First-principles data

| compound | case | functional | remark | log10 of the second-order Eyring rate constant per bond in L mol⁻¹ s⁻¹ (25 °C, dilute limit) |
|---|---|---|---|---|
| Si-O scission of Si(CH₂NH₂)(OH)₂-OSiH₃ by H2O aided by H₃PO₄ in water, modelling a low-k film or a silane-derived monolayer | 3 further explicit waters, etchant at 1 mol/L, associative path | ωB97M-V/SMD//B3LYP-D4 | this method missed its lab check | 9.4 |